First-principles data

We ran GGA-PBEsol on La2Au2AlInGa4 (No. 25) ((1+1) SL) and found that its electronic density of states near the Fermi level (within about 0.4 eV) is 0.298 states/eV per atom.